Formula & System & Method & Remark & Local p-channel spin population (PAW-sphere projection) [electrons] \\
\hline
alpha-Al2O3 & complex of a substitutional Ga impurity at the Al site and a substitutional F impurity at the O site, charge 0, spin 1/2, about C1 symmetry, nucleus: O with 3 Al at 1.85 to 1.98 Å and 1 Ga at 2.02 Å, 2.02 Å from the atom with the most spin & HSE & this charge is never the stable one & 0.010 \\